Calculated properties

bare GaN(10-10), recoil ejection of Ga from the surface, kick along the outward normal to the Ga atom, which has 3 Ga-N bonds to the surface and lies 0.26 Å below the highest atom, 0.99 nm² cell at 0 K; r²SCAN molecular dynamics (remark: not checked against measurements); estimated outward translational energy of the desorbed Ga atom after a recoil of 10.3 eV: 0.17 eV; estimated outward translational energy of the desorbed Ga atom after a recoil of 10.87 eV: 0.73 eV; estimated outward translational energy of the desorbed Ga atom after a recoil of 12.8 eV: 2.66 eV